Crystal  Space group  Case  Theory  Elastic strain energy [meV per atom]  Mean in-plane stress σ∥ (positive = tensile) [GPa]
ordered W0.5Mo0.5  Cmmm  under biaxial strain of +2% in the (001) plane, other dimensions fixed  PBEsol  25.18  12.53